Simulation summary

HfSe3 (P21/m), Be on the Se site (site 3 of 3), 1 of 24 replaced by HSE06+D3(BJ) (remark: doubtful: it includes the strain energy of another functional's geometry) => substitution energy 2.17 eV
Ti3CrN4 (Pmmm), Mn on the Ti site (site 2 of 2), 1 of 12 replaced by PBEsol => substitution energy 3.17 eV